{"formula": "dissociation of OsI3 into OsI2 and I in the gas phase", "xc": "PBE0-D3(BJ)//ωB97X-D3(BJ)", "remark": "not checked against measurements", "ΔE_diss(0 K) [eV]": 2.27}
{"formula": "the gas-phase dissociation InMe2(SMe) → InMe2 + SMe", "xc": "B2GP-PLYP-D3(BJ)//ωB97X-D3(BJ)", "remark": "not checked against measurements", "ΔE_diss(0 K) [eV]": 3.13}
{"formula": "gas-phase dissociation Hf(NH2)3(NMe2) → Hf(NH2)3 + NMe2", "xc": "ωB97M-V//ωB97X-D3(BJ)", "remark": "not checked against measurements", "ΔE_diss(0 K) [eV]": 4.07}
{"formula": "dissociation of MoF(OH) into Mo(OH) and F in the gas phase", "xc": "PBE0-D3(BJ)//ωB97X-D3(BJ)", "remark": "not checked against measurements", "ΔE_diss(0 K) [eV]": 5.27}
{"formula": "the gas-phase dissociation AgCl(CNMe) → Ag(CNMe) + Cl", "case": "CNMe: methyl isocyanide", "xc": "PBE0-D3(BJ)//ωB97X-D3(BJ)", "remark": "not checked against measurements", "ΔE_diss(0 K) [eV]": 4.50}
{"formula": "dissociation of MnO3Cl into MnO3 and Cl in the gas phase", "xc": "r²SCAN-D4//ωB97X-D3(BJ)", "remark": "not checked against measurements; the double hybrid and the other functionals disagree", "ΔE_diss(0 K) [eV]": 2.90}
{"formula": "dissociation of SiCl2BrI into SiClBrI and Cl in the gas phase", "xc": "ωB97M-V//ωB97X-D3(BJ)", "remark": "not checked against measurements", "ΔE_diss(0 K) [eV]": 4.55}
{"formula": "the gas-phase dissociation Ga(O)H → GaH + O", "xc": "B2GP-PLYP-D3(BJ)//ωB97X-D3(BJ)", "remark": "not checked against measurements", "ΔE_diss(0 K) [eV]": 4.45}
{"formula": "dissociation of SiCl(OH)3 into Si(OH)3 and Cl in the gas phase", "xc": "B2GP-PLYP-D3(BJ)//ωB97X-D3(BJ)", "remark": "not checked against measurements", "ΔE_diss(0 K) [eV]": 5.00}
{"formula": "gas-phase dissociation WF5(OSiMe3) → WF5 + OSiMe3", "xc": "PBE0-D3(BJ)//ωB97X-D3(BJ)", "remark": "not checked against measurements", "ΔE_diss(0 K) [eV]": 4.63}
{"formula": "the gas-phase dissociation ReS3 → ReS2 + S", "xc": "B2GP-PLYP-D3(BJ)//ωB97X-D3(BJ)", "remark": "not checked against measurements; spin-contaminated", "ΔE_diss(0 K) [eV]": 5.25}
{"formula": "dissociation of ICl3 into ICl2 and Cl in the gas phase", "xc": "ωB97M-V//ωB97X-D3(BJ)", "remark": "not checked against measurements", "ΔE_diss(0 K) [eV]": 1.58}
{"formula": "gas-phase dissociation AlCl2(dmae) → AlCl(dmae) + Cl", "case": "dmae: 2-dimethylaminoethoxo", "xc": "PBE0-D3(BJ)//ωB97X-D3(BJ)", "remark": "not checked against measurements", "ΔE_diss(0 K) [eV]": 5.28}
{"formula": "dissociation of SbOF into SbO and F in the gas phase", "xc": "CCSD(T)//ωB97X-D3(BJ)", "remark": "not checked against measurements", "ΔE_diss(0 K) [eV]": 4.71}
{"formula": "gas-phase dissociation HfCp2F → HfCp2 + F", "xc": "B2GP-PLYP-D3(BJ)//ωB97X-D3(BJ)", "remark": "not checked against measurements; a ground state's spin is unsure", "ΔE_diss(0 K) [eV]": 6.85}
{"formula": "AgCl(N2) → AgCl + N2 (gas phase)", "xc": "PBE0-D3(BJ)//ωB97X-D3(BJ)", "remark": "not checked against measurements", "ΔE_diss(0 K) [eV]": 0.54}
{"formula": "dissociation of CoH(CO)3 into Co(CO)3 and H in the gas phase", "xc": "ωB97M-V//ωB97X-D3(BJ)", "remark": "not checked against measurements; unsure, as CCSD(T) disagrees; the double hybrid and the other functionals disagree", "ΔE_diss(0 K) [eV]": 2.22}
{"formula": "the gas-phase dissociation TaF5(C2H4) → TaF5 + C2H4", "xc": "B2GP-PLYP-D3(BJ)//ωB97X-D3(BJ)", "remark": "not checked against measurements", "ΔE_diss(0 K) [eV]": 0.47}
{"formula": "the gas-phase dissociation GeHF → GeH + F", "xc": "B2GP-PLYP-D3(BJ)//ωB97X-D3(BJ)", "remark": "not checked against measurements", "ΔE_diss(0 K) [eV]": 5.27}
{"formula": "gas-phase dissociation GaMe(nPr) → Ga(nPr) + CH3", "xc": "r²SCAN-D4//ωB97X-D3(BJ)", "remark": "not checked against measurements", "ΔE_diss(0 K) [eV]": 1.49}
{"formula": "gas-phase dissociation BMeF → BMe + F", "xc": "CCSD(T)//ωB97X-D3(BJ)", "remark": "not checked against measurements", "ΔE_diss(0 K) [eV]": 5.85}
{"formula": "the gas-phase dissociation MoOCl(OMe) → MoCl(OMe) + O", "xc": "B2GP-PLYP-D3(BJ)//ωB97X-D3(BJ)", "remark": "not checked against measurements", "ΔE_diss(0 K) [eV]": 6.94}
{"formula": "SnF3(OH) → SnF3 + OH (gas phase)", "xc": "B2GP-PLYP-D3(BJ)//ωB97X-D3(BJ)", "remark": "not checked against measurements", "ΔE_diss(0 K) [eV]": 3.62}
{"formula": "the gas-phase dissociation ClO3 → ClO2 + O", "xc": "ωB97M-V//ωB97X-D3(BJ)", "remark": "not checked against measurements", "ΔE_diss(0 K) [eV]": 1.51}
{"formula": "gas-phase dissociation SiH2(tBu) → SiH2 + tBu", "xc": "r²SCAN-D4//ωB97X-D3(BJ)", "remark": "not checked against measurements", "ΔE_diss(0 K) [eV]": 2.42}
{"formula": "RuF(CO)3 → RuF(CO)2 + CO (gas phase)", "xc": "r²SCAN-D4//ωB97X-D3(BJ)", "remark": "not checked against measurements", "ΔE_diss(0 K) [eV]": 1.17}
{"formula": "gas-phase dissociation TiCpCl3 → TiCl3 + Cp", "xc": "PBE0-D3(BJ)//ωB97X-D3(BJ)", "remark": "not checked against measurements", "ΔE_diss(0 K) [eV]": 3.09}
{"formula": "gas-phase dissociation Si(OMe)3(OCH2CF3) → Si(OMe)3 + OCH2CF3", "xc": "r²SCAN-D4//ωB97X-D3(BJ)", "remark": "not checked against measurements", "ΔE_diss(0 K) [eV]": 5.07}
{"formula": "dissociation of SbHBr2 into SbHBr and Br in the gas phase", "xc": "B2GP-PLYP-D3(BJ)//ωB97X-D3(BJ)", "remark": "not checked against measurements", "ΔE_diss(0 K) [eV]": 2.71}
{"formula": "gas-phase dissociation MoMeCl3 → MoCl3 + CH3", "xc": "PBE0-D3(BJ)//ωB97X-D3(BJ)", "remark": "not checked against measurements", "ΔE_diss(0 K) [eV]": 2.26}
{"formula": "gas-phase dissociation GaMe2(dmp) → GaMe(dmp) + CH3", "case": "dmp: 3-dimethylaminopropyl", "xc": "PBE0-D3(BJ)//ωB97X-D3(BJ)", "remark": "not checked against measurements", "ΔE_diss(0 K) [eV]": 3.21}
{"formula": "gas-phase dissociation BMe3(NMe3) → BMe2(NMe3) + CH3", "xc": "B2GP-PLYP-D3(BJ)//ωB97X-D3(BJ)", "remark": "not checked against measurements", "ΔE_diss(0 K) [eV]": 3.95}